Computed values

1. La$_{4}$GeP$_{2}$Se (No. 74): r2SCAN N(E) within ~0.4 eV of E$_{F}$ 0.279 states/eV per atom, relative energy E$_{rel}$ (reference: P2/m ordering) 0.231 meV/atom
2. Mo$_{2}$W$_{5}$Nb (No. 139): optB88-vdW N(E) within ~0.4 eV of E$_{F}$ 0.476 states/eV per atom
3. Co6Sn5Al (Cmmm), +2.4% biaxial strain in the (010) plane: r2SCAN N(E) within ~0.4 eV of E$_{F}$ 0.248 states/eV per atom, electron spin polarization in an energy window around E$_{F}$ 16.53 %, maximum local spin moment 1.041 Bohr magnetons, E$_{strain}$ 7.822 meV/atom, average in-plane stress (σ$_{xx}$ + σ$_{yy}$)/2 (tensile > 0) 3.325 GPa
4. W$_{12}$MoNb$_{2}$Ta (No. 69), 16 GPa: PBEsol N(E) within ~0.4 eV of E$_{F}$ 0.423 states/eV per atom